{"formula": "Ca2AgC", "sg": "Cmcm", "xc": "r²SCAN", "formation enthalpy [eV/atom]": 0.2}
{"formula": "Hf3AlP", "sg": "No. 63", "xc": "HSE06", "formation enthalpy [eV/atom]": -0.7}
{"formula": "Zr6FeSn2", "sg": "No. 189", "xc": "PBEsol", "formation enthalpy [eV/atom]": -0.5}
{"formula": "In2AlGa3Se6", "sg": "No. 8", "xc": "rev-vdW-DF2", "formation enthalpy [eV/atom]": -0.5}
{"formula": "Mg2HfO4", "sg": "No. 12", "xc": "PBEsol", "formation enthalpy [eV/atom]": -3.0}
{"formula": "K2SnSeTe", "sg": "No. 11", "xc": "PBEsol", "formation enthalpy [eV/atom]": -0.8}
{"formula": "LuCuAs2", "sg": "No. 129", "xc": "r²SCAN+SOC", "remark": "doubtful: it includes the strain energy of another functional's geometry", "formation enthalpy [eV/atom]": -0.9}
{"formula": "Zr5Ni3", "sg": "No. 115", "xc": "HSE06", "remark": "doubtful: it includes the strain energy of another functional's geometry", "formation enthalpy [eV/atom]": 0.0}